First-principles data

compound, symmetry, system, method, remark, result
In₅P₂As₂Sb, No. 44, under biaxial strain of +1.5% in the (001) plane, PET-OMAD-S+D3(BJ) (machine-learned potential), -, V/N 27.6 Å³/atom
Sr₂TaSnO₆, No. 123, under 5 GPa pressure, PBEsol, -, V/N 13.2 Å³/atom
PbCdSeTe, R3m, -, revTPSS, doubtful: the gap is so narrow that the bands may be inverted, average electron effective mass 0.18 mₑ
pyrochlore Lu₂Ti₂O₇, No. 227, under 8 GPa pressure, vdW-DF2, -, calculated energy gap 2.67 eV
CdHgZnSe3, P3m1, -, PBE, -, E_f -0.48 eV atom⁻¹
vacancy-ordered double perovskite Cs₂HfI₆, -, under biaxial strain of +1% in the (110) plane, r2SCAN, -, minimum optical phonon frequency ω_min at the Γ point (imaginary modes negative) 13.05 1/cm; mean clamped-ion dielectric constant 3.715; orientationally averaged refractive index in the long-wavelength limit 1.927
TiSn₃O₈, No. 71, -, r2SCAN, -, minimum optical phonon frequency ω_min at the Γ point (imaginary modes negative) 104.6 1/cm
AgBiF4, R-3m, -, LDA, -, static dielectric constant 16.2
rock-salt SiC, No. 225, -, PBEsol, -, D(E) averaged from about 0.2 eV below to about 0.2 eV above EF 0.139 states/eV per atom; total-energy difference E − E_P3m1 656.8 meV atom⁻¹
Li8SnO6, R-3, -1% biaxial strain in the (10-10) plane, rigid-ion Morse (force field), -, E_strained − E_unstrained 1.045 meV atom⁻¹; average of the two in-plane principal stresses (tension taken as positive) -1.857 GPa
zinc-blende MnN, -, under biaxial strain of +1% in the (110) plane, PBEsol, -, Fermi-surface average of vF 1.423 10⁵ m/s; E_strained − E_unstrained 0.788 meV atom⁻¹; average of the two in-plane principal stresses (tension taken as positive) 1.254 GPa
NbSn₃S₈, No. 6, -, rev-vdW-DF2, -, calculated energy gap 0.00 eV